Simulation summary

| formula | space group | method | result |
|---|---|---|---|
| Na2TeO3 | P21/c | r2SCAN+rVV10 | net moment 0.0 μB per atom |
| ScCoP | Pnma, No. 62 | DFT (PBEsol) | lowest plasma frequency of any direction 2.06 eV; highest plasma frequency of any direction 2.79 eV; root-mean-square Fermi velocity 1.94 10⁵ m/s; resistivity times mean free path 17.1 10⁻¹⁶ Ω m²; resistivity times mean free path, along the best axis 13.3 10⁻¹⁶ Ω m²; resistivity times mean free path, along the worst axis 23.9 10⁻¹⁶ Ω m² |